lattice diffusion of Al in Ru
functional: r2SCAN
remark: this method missed its lab check
migration energy of the Al–vacancy pair on Ru sites: 2.12 eV